Calculated properties

r²SCAN+rVV10 run on Ba₂RuIrSi₂ (space group P-4m2, #115) finished: reflectance (450 nm) = 38 %, reflectance (550 nm) = 29 %, reflectance (633 nm) = 35 %, reflectance (650 nm) = 38 %
DFT (r2SCAN) run on KC₃O₄N₃ (space group C2/m, #12) finished: bulk modulus = 22 GPa
HSE06 with spin–orbit coupling run on AgHg₂InSe₄ (space group I-42m, #121) finished: electron effective mass = 0.05 m_e
r²SCAN+U run on Ba₂NpI₈ (space group C2/m, #12) finished: band centre from the valence band top (filled shells, I 5p) = -1.22 eV
r²SCAN+rVV10 run on C₁₆H₃₂Co₃N₆O₁₆S₂ (space group P-1, #2) finished: volume = 8 Å³/atom
r²SCAN+rVV10 run on C₆H₁₆GaNO (space group P2₁, #4) finished: electron mass (at 3° from a) = 1.0 m_e, electron mass (along b) = 1.1 m_e, electron mass (at 3° from the normal to the ab plane) = 8.2 m_e
DFT (r2SCAN) run on Y₂Co₃Ga₉ (space group Cmcm, #63) finished: electrons per atom (filled shells, Y 4d) = 2.4, band centre from the Fermi level (filled shells, Y 4d) = -2.73 eV, electrons per atom (filled shells, Co 3d) = 8.0, band centre from the Fermi level (filled shells, Co 3d) = -1.45 eV, electrons per atom (filled shells, Ga 4s) = 1.0, band centre from the Fermi level (filled shells, Ga 4s) = -6.64 eV
DFT (r2SCAN) run on Nb₃IrPt₂ (space group P4/mmm, #123) finished: interband ε2 (3 eV) = 19, interband ε2 (5 eV) = 14
DFT (r2SCAN) run on SrZn₂Al (space group Cmcm, #63) finished: mean Bader charge (Sr) = 1.33 e, mean Bader charge (Zn) = -0.87 e, mean Bader charge (Al) = 0.42 e
DFT (r2SCAN) run on LaNiAl₂ (space group Cmcm, #63) finished: field gradient Vzz (La) = 16.8 ×10²¹ V/m², field gradient's asymmetry (La) = 0.82, quadrupole coupling size (La) = 83.8 MHz, highest NQR line (La) = 16.7 MHz, field gradient Vzz (Ni) = 2.24 ×10²¹ V/m², field gradient's asymmetry (Ni) = 0.77
DFT (r2SCAN) run on Ti₂NbMn (space group P4/mmm, #123) finished: interband ε2 (0.5 eV) = 26, interband ε2 (0.75 eV) = 55, interband ε2 (1 eV) = 42, interband ε2 (1.25 eV) = 37, interband ε2 (1.5 eV) = 35, interband ε2 (2 eV) = 27
DFT (r2SCAN) run on MgZrTi2N (space group P4/mmm) finished: plasma frequency = 3.06 eV, rms Fermi velocity = 2.95 ×10⁵ m/s, resistivity times mean free path = 16.5 ×10⁻¹⁶ Ω m², lowest plasma frequency = 2.91 eV, highest plasma frequency = 3.34 eV, resistivity times mean free path along best axis = 14.6 ×10⁻¹⁶ Ω m²
hybrid DFT (HSE06) run on ZnMn2O6 (space group P-31m) finished: computed gap of one spin = 4.34 eV
DFT (r2SCAN) run on TaW2Mo5 (space group I4/mmm) finished: bulk modulus = 277 GPa
DFT (r2SCAN) run on TaRu₃Ga₂ (space group P4/mmm, #123) finished: interband ε2 (3 eV) = 23, interband ε2 (5 eV) = 13
DFT (r2SCAN) run on Ta₅FeRu₄ (space group P4/mmm, #123) finished: resistivity times mean free path along worst axis = 30.2 ×10⁻¹⁶ Ω m², spin polarisation of current = 5 %
DFT (r2SCAN) run on La₄PtZn₃ (space group P4/mmm, #123) finished: formation energy = -0.5 eV/atom
DFT (r2SCAN) run on LaMg₂InGa (space group I4mm, #107) finished: width of hyperbolic range = 0.00 eV, mean interband ε2 from 800 to 2500 nm = 40
DFT (r2SCAN) run on KHgF4 (space group I4/mcm) finished: formation energy = -1.9 eV/atom
DFT (r2SCAN) run on Pd5Au2Zn (space group I4/mmm) finished: permittivity at 633 nm (ε1) = -10, permittivity at 633 nm (ε2) = 15
r²SCAN+rVV10 run on C₈H₁₂BrNO₃ (space group P1, #1) finished: electron effective mass = 5.20 m_e
r²SCAN+rVV10 run on C16H12N2OS (space group P-1) finished: quadrupole coupling size (S) = 39.9 MHz, highest NQR line (S) = 21.9 MHz
r²SCAN+U run on KYCu2O4 (space group P4/mmm) finished: volume = 13 Å³/atom
DFT (r2SCAN) run on Li₂PdO₂ (space group Immm, #71) finished: elastic constant (C44) = 20.7 GPa, elastic constant (C55) = 89.9 GPa, elastic constant (C66) = 39.0 GPa